With r²SCAN ΔSCF, we obtain for N on Si's site next to interstitial H in diamond cubic Si (Fd-3m) (charge 0, atom: N with 3 Si at 1.83 to 1.84 Å, part of the defect) (remark: such values missed their lab check; one k-point can split like atoms by about 0.3 eV) a N 1s XPS chemical shift vs. N on the Si site (q = -1) of 0.52 eV, an initial-state N 1s binding-energy shift with respect to the N_Si defect with charge -1 of 0.41 eV and a final-state relaxation contribution to the N 1s BE shift (reference: N on the Si sublattice at charge -1) of 0.11 eV.
Calculations on C2H4* dissociation to CH2CH* + H* on CH3C/Rh(111) with 6.0 CH3C species/nm² (cell cross-section 1.01 nm^2) with harmonic transition-state theory on RPBE//rev-vdW-DF2 (remark: the reactant is unbound in this method, so this means little) yield a log10(kf/s⁻¹) at 200 °C of 5.8, a log10(kf/s⁻¹) at 300 °C of 7.0 and a log10(kf/s⁻¹) at 400 °C of 7.8.
Calculations on the elementary step HCOOH* + F* ⟶ HCOO* + HF* on F-precovered Ir(111) at 11.6 F per nm² (cell cross-section 1.03 nm^2) with harmonic transition-state theory on rev-vdW-DF2 (remark: this method missed its lab check on clean surfaces' barriers; only an estimate, as no saddle converged; may be too fast, as any rise to the separated fragments isn't counted) yield a log₁₀(k1/s⁻¹), forward step, per site with θ = 1 for each adsorbed reactant, T = 200 °C of 7.8, a log₁₀(k1/s⁻¹), forward step, per site with θ = 1 for each adsorbed reactant, T = 300 °C of 8.9 and a log₁₀(k1/s⁻¹), forward step, per site with θ = 1 for each adsorbed reactant, T = 400 °C of 9.6.
With scalar-relativistic r²SCAN, we obtain for a free pair of neutral aluminum and chlorine atoms (positive sign corresponds to δ+ on Cl, lowest electronic state obtained) a dipole moment μ at an interatomic distance of 0.125 Å of 2.24 D, a dipole moment μ at an interatomic distance of 0.15 Å of 2.31 D, a dipole moment μ at an interatomic distance of 0.2 Å of 2.54 D, a dipole moment μ at an interatomic distance of 0.25 Å of 2.71 D, a dipole moment μ at an interatomic distance of 0.3 Å of 2.46 D and a dipole moment μ at an interatomic distance of 0.35 Å of -1.49 D.
Calculations on the aqueous cleavage of the Si-N bond of Si(NH2)3-NHSi(OH)3 (a cluster model of silicon nitride) by HF with H3O⁺ (3 further explicit waters, etchant at 1 mol/L, its parts already together, associative path) with PBE0-D3(BJ)/SMD//B3LYP-D4 (remark: this method missed its lab check; in ωB97M-V/SMD it lies below a neighboring minimum, so is no barrier from that side) yield a G(TS3, H transfer) − G(isolated reactants) at 25 °C of -78.8 kJ mol⁻¹, a Gibbs free energy of the fourth transition state (H transfer) relative to the separated reactants at 25 °C of -95.9 kJ mol⁻¹ and a Gibbs energy of the seventh transition state relative to the separated reactants (H transfer, 25 °C) of -134.9 kJ/mol.
Calculations on a free pair of neutral titanium and indium atoms (lowest-lying state found, unrestricted orbitals) with scalar-relativistic r²SCAN yield a net number of unpaired electrons at 1.3 Å of 5, a net number of unpaired electrons at 1.4 Å of 5, a net number of unpaired electrons at 1.5 Å of 5, a net number of unpaired electrons at 1.6 Å of 3, a net number of unpaired electrons at 2 Å of 5 and a net number of unpaired electrons at 2.2 Å of 5.
With r²SCAN, we obtain for a Ga atom (neighbours O at 1.83, 1.86, 1.86 and 1.87 Å; nearest metal Ga at 3.05 Å; 4.07 Å from the defect) at an O vacancy (charge +1; the missing O was bonded to 3 Ga; nearest metals Ga at 1.7 Å, Ga at 1.9 Å, Ga at 2.4 Å, Ga at 3.3 Å and Ga at 3.6 Å) in amorphous Ga2O3 (remark: not checked against measurements; a learned potential made the glass; this method's Ga and In couplings were 30 to 70% too small in two measured radicals; the isotropic part lacks core polarization; this form is never the stable one in HSE06) a ⁶⁹Ga isotropic hyperfine coupling constant of 93.3 MHz, a smallest-magnitude ⁶⁹Ga A-tensor principal value of 90.5 MHz, a principal ⁶⁹Ga HFCC (middle in magnitude) of 90.7 MHz and a ⁶⁹Ga hyperfine principal value (largest in magnitude) of 98.8 MHz.
With RPBE on r²SCAN geometries, we obtain for Ti migration by the vacancy mechanism in Mo2N (I41/amd) (on Mo's site, paired with a vacancy of Mo) (remark: the same calculation in r2SCAN missed its lab check; the host's order may not be its lowest; the perfect host can distort, which makes this less sure; the ideal crystal is unstable in this method; may not be converged with the cell's size; a lower path may be missing) an extrinsic diffusion activation energy (fixed vacancy concentration) of 2.75 eV.
Calculations on H segregated at the Σ7 (321)[-111] symmetric tilt grain boundary in fcc Cu (1 solute atom per 0.96 nm²) with r²SCAN (remark: not checked against measurements) yield a free surface segregation energy of an interstitial solute relative to bulk Cu, solute left in place on cleaving (< 0 when bound) of -0.75 eV.
With RPBE, we obtain for a 2-atom Pd cluster on bare TiN(111), ending in Ti (lowest form found, unreacted with the surface) (remark: the same calculation in r2SCAN+rVV10 missed its lab check; the program warned about an electronic state; the slab's magnetism may be an artefact) a per-atom dissociation energy of the supported cluster into isolated adatoms of 0.04 eV and a binding energy of one atom to the rest of the adsorbed cluster, relative to an isolated adatom (positive if bound) of 0.09 eV.
Calculations on gaseous TiEtCl (name: chloro(ethyl)titanium) with ωB97M-V//ωB97X-D3(BJ) (remark: a ground state's spin is unsure) yield a titanium 3d content of the orbital containing the added electron in the rearranged negative ion of 82 %, a titanium 4s content of the orbital containing the added electron in the rearranged negative ion of 5 %, an excess-electron MO character beyond the occupied free-atom AO shells in the rearranged anion of 9 % and a √⟨r²⟩ for the orbital holding the added electron in the rearranged anion of 1.5 Å.
With r²SCAN, we obtain for Pca2₁ Hf0.5Zr0.5O2 with 6.25% Pb on cation sites, compensated by vacancies on 3.12% of O sites (cell and ions relaxed to zero stress, single Hf15Zr15Pb2O62 SQS cell) (remark: not checked against measurements) an a of 5.299 Å, a lattice constant b of 5.044 Å and a c-axis lattice constant of 5.115 Å.
Calculations on the reaction O-[C4H12NSi]* + MoCl5 → O-MoCl4* + [C4H12NSi]Cl at a full inhibitor layer of bis(dimethylamino)dimethylsilane (bound by SiMe2(NMe2)2 + H* → SiC4H12N* + C2H7N; 1.8 per nm²), less one molecule per cell, on amorphous Al2O3 with 7.2 OH per nm² (1.11 nm² cell) with rev-vdW-DF2//r²SCAN+rVV10 (remark: not checked against measurements; an unconfirmed saddle; one patch of a glass that a learned potential made; other bonds change too; the slab has a lower form) yield an apparent barrier (transition state vs. separated reactants) of -0.76 eV and an activation barrier relative to the adsorbed state of 0.73 eV.
Calculations on the decomposition of surface-bound CCO to surface-bound C2 and oxygen adatom on Mo(110) with harmonic transition-state theory on rev-vdW-DF2 (remark: this method missed its lab check on barriers) yield a log10(kf/s⁻¹) at 200 °C of 7.4, a log10(kf/s⁻¹) at 300 °C of 8.3, a log10(kf/s⁻¹) at 400 °C of 9.0 and a log₁₀(k_−1/s⁻¹), reverse step, per site with θ = 1 for each reacting adsorbate, T = 300 °C of -10.2.
With binary-encounter-Bethe (BEB) theory on Hartree-Fock orbitals with an ωB97M-V threshold, we obtain for gaseous AsS2 (name: arsenic disulfide) (remark: not checked against measurements; its ionization threshold is unsure) a total ionization cross section at an incident electron energy of 70 eV of 10.6 Å², a total ionization cross section at an incident electron energy of 100 eV of 9.83 Å², a total ionization cross section at an incident electron energy of 200 eV of 7.24 Å², a total ionization cross section at an incident electron energy of 500 eV of 4.00 Å² and a total ionization cross section at an incident electron energy of 1000 eV of 2.37 Å².
Calculations on the gas-phase reaction AlMe2(NHiPr) → AlHMe2 + HN=CMe2 with ωB97M-V//PBE0-D3(BJ) (remark: not checked against measurements; the saddle lies below the separated products) yield a one-step activation enthalpy at 298 K of 134.7 kJ mol⁻¹, a ΔG‡ (298 K, 1 bar), one step of 139 kJ mol⁻¹, a ΔG‡ (500 K, 1 bar), one step of 140 kJ mol⁻¹ and a ΔG‡ (700 K, 1 bar), one step of 141 kJ mol⁻¹.